{"compound": "Y₂Sc₂Se₃S", "space_group": "Pm", "method": "PBEsol", "ΔEf [eV/atom]": -1.9}
{"compound": "In₃Al₃P₅As", "space_group": "P3m1", "method": "PET-OMAD-S (machine-learned potential)", "ΔEf [eV/atom]": -0.3}
{"compound": "MgHfPd", "space_group": "P4/nmm", "method": "r²SCAN", "ΔEf [eV/atom]": -0.5}
{"compound": "Li₄CuPBrCl", "space_group": "Imm2", "method": "PET-OMat-S (machine-learned potential)", "ΔEf [eV/atom]": -1.0}